Computed values

H₂O₂/β-Ga₂O₃(010) (clean surface), coverage 0.73 per nm², reacted: split into O2 (on Ga) and 2 × H (on O), 2 O-H bonds opened; HSE06-D3//r²SCAN+rVV10 (remark: the surface is metastable, as it has a lower form; other products may be lower); reactive adsorption energy from the gas (negative if exothermic): -3.21 eV
H2O adsorbed on bare amorphous InGaZnO4, coverage 0.86 per nm², reacted: split into OH (on Ga and In) and H (on O), 1 O-H bond opened; ωB97M-V//r²SCAN+rVV10 (remark: not checked against measurements; one small patch, and a learned potential made the glass; other products may be lower); reactive adsorption energy from the gas (negative if exothermic): -1.48 eV
AsH₃ on W(110) with one threefold-hollow O per two surface W atoms in a (2×1) arrangement, coverage 0.88 per nm², reacted: split into AsH2 (on W) and H (on W), 1 As-H bond opened; rev-vdW-DF2 (remark: not checked against measurements; other products may be lower); reactive adsorption energy from the gas (negative if exothermic): -1.57 eV
SiMe3(OMe) adsorbed on hydroxylated monoclinic HfO2(-111), with 2.3 terminal OH and 2.3 bridging OH per nm², coverage 0.76 per nm², reacted: split into SiC3H9 (on O) and CH3O (on Hf), 1 Si-O bond opened; RPBE-D3//r²SCAN+rVV10 (remark: not checked against measurements; other products may be lower); reactive adsorption energy from the gas (negative if exothermic): -1.26 eV